formula & case & method & remark & result \\
\hline
a free-standing (111) film of 3 cation layers cut from polar orthorhombic (Pca21) HfO2 & polar axis c, 1×2 cell, with 1 × (O²⁻ added on the positive face and O²⁻ taken off on the negative face) per 90 Å² cell & r²SCAN+rVV10 & not checked against measurements & formation energy per surface charge pair, referenced to the bare film (negative values are favorable) -0.259 eV; vacuum level difference between the polar faces (positive minus negative) 0.18 eV; IP − IP_bare (each from the bulk valence band edge and averaged over both faces) -0.07 eV \\
t-ZrO$_{2}$ (112) slab in vacuum (P42/nmc, 8 cation layers) & top and bottom surfaces each with 3 HCl added per 37 Å², Miller indices of the 3.6 × 3.6 × 5.2 Å cell & r²SCAN on r²SCAN+rVV10 geometries & not checked against measurements; the bare film is only metastable; it may have no barrier to the lower form; only metastable & total-energy change on adsorption per HCl added to the pristine slab (negative if stabilizing) -1.576 eV \\